First-principles data

The (110) surface of Mn3Co5Ni2 (space group P4/mmm) (6.9 Å film) was studied in r2SCAN (remark: not the ground state), where its work function equals 4.3 eV.

The (110) surface of Sc5Ag4In (space group P4/mmm) (9.6 Å film) was studied in r²SCAN+SOC, where its work function equals 3.7 eV.

a Nb₂WSi₂(100) slab (space group P4/mbm, no. 127) (13.1 Å thick) was studied in HSE06, where its work function equals 4.5 eV.

A film with its surfaces parallel to the (100) planes of BaNiO₂ (thickness ≈ 14 Å, Se substituted for the outermost O) was studied in r2SCAN, where its work function equals 4.0 eV.

An isolated sheet of NaOsOCl₄ (space group C2/m, no. 12) (layer number N = 1) was studied in optB88-vdW, where its work function equals 7.1 eV.

a Pd₅Ag₄(100) slab (space group I4/mmm, no. 139) (8.4 Å thick) was studied in r2SCAN, where its work function equals 4.6 eV.

a MgAgCu(001) slab (space group P4/nmm, no. 129) (10.0 Å thick) was studied in PBEsol, where its work function equals 4.2 eV.

The (100) surface of Sc4Ru3Fe (space group I4/mmm) (11.2 Å film) was studied in HSE06, where its work function equals 3.9 eV.

a NbMo₂Al₈(100) slab (space group C2/m, no. 12) (9.1 Å thick) was studied in r²SCAN+D3(BJ)-ATM+SOC, where its work function equals 3.9 eV.

The (110) surface of TiAgAl2 (space group P4mm) (6.3 Å film) was studied in LDA, where its work function equals 4.3 eV.

an AuSn(001) slab (space group Pnma, no. 62) (11.1 Å thick) was studied in HSE06, where its work function equals 4.2 eV.

an AuAg(001) slab (space group Imma, no. 74) (12.1 Å thick) was studied in r2SCAN, where its work function equals 4.5 eV.